1. MoSi7C8 [No. 160]: PBE theoretical band gap 0.00 eV
2. HfZr3O8 [I-42m]: PBE+rVV10L theoretical band gap 4.16 eV
3. CsPbBr2Cl [P4/mmm], +1.6% biaxial strain in the (100) plane: WC theoretical band gap 1.59 eV [experiment: unstrained CsPbBr2Cl (phase not stated): band gap 2.57 eV (polycrystal)]
4. Ta2O5 [No. 55]: mBJ theoretical band gap 4.26 eV [experiment: Ta2O5 (phase not stated): band gap 3.9 eV]